First-principles data

[HISS] interstitial O in amorphous InGaZnO4 of low density (5.53 g/cm³), at a site where it rests at charge 0 as a peroxide ion, with O bonded to Zn at 1.96 Å, In at 2.13 Å, and O bonded to In at 2.18 Å, In at 2.24 Å, In at 2.33 Å (remark: a learned potential made the glass; not checked against measurements, and a related check on crystals missed; a single hole may be bound too weakly; one site in one model; includes a lasting rearrangement of the glass): E_CBM - E(-1/0) = -0.06 eV, E_CBM - E(-2/-1) = 2.00 eV, E(-1/0) - E_VBM = 3.50 eV, E(-2/-1) - E_VBM = 1.45 eV